Calculated properties

[PW91] VTiO4(100) in Cmmm, orthorhombic, film 9.8 angstroms in thickness (remark: doubtful: it includes the strain energy of another functional's geometry): surface energy = 0.7 J/m2